DFT results

Q: What does PET-OMat-S (machine-learned potential) give for Y2Ir6B (Fm-3m)?
A: The Voigt–Reuss–Hill shear modulus is 113.4 GPa, the Hill-averaged Young's modulus is 290.7 GPa, the elastic constant C<sub>11</sub> is 347.8 GPa, the elastic constant C<sub>12</sub> is 158.7 GPa, the elastic constant C<sub>44</sub> is 128.0 GPa and the highest phonon frequency at q = 0 for the cell used in the calculation is 601.8 1/cm.

Q: What does MACE-MPA-0 (machine-learned potential) give for Be<sub>3</sub>ZnCd<sub>2</sub>Se<sub>3</sub>Te<sub>3</sub> (P31m, no. 157)?
A: The Voigt–Reuss–Hill shear modulus is 26.36 GPa, the Hill-averaged Young's modulus is 68.24 GPa, the highest phonon frequency at q = 0 for the cell used in the calculation is 477.8 1/cm, the mixing enthalpy with respect to P3m1 BeCdSeTe and P3m1 BeZnSeTe is -1.012 meV atom⁻¹, the ν<sub>H</sub> is 0.294 and the longitudinal wave speed c<sub>L</sub> in a polycrystal is 4.196 km s⁻¹.